Calculated properties

Within r2SCAN+rVV10, the reaction C=C + HBr → C(Br)-CH of one molecule with one C=C bond in a-C:H with a hydrogen content of 36 at.% (simulation cell C96H54) (at one 1.34 Å bond picked for a low transition state, with the attacked C bonded to 3 C, and the double bond's other C to 1 H and 2 C at angles of 119° and 126° to the bond, before the molecule comes) (remark: the glass is a bond-switching model) is found to have a Bader charge of the attacked C of 0.14 e and a Bader charge of the double bond's other C of -0.26 e.